Calculated properties

## orthorhombic yttrium chromite
r²SCAN with independent particles and HSE06's gap, at 589 nm results
optical birefringence at λ = 589 nm (provided ħω is below the direct bandgap): 0.038
index of refraction at λ = 589 nm (if hν is below the direct bandgap): 2.13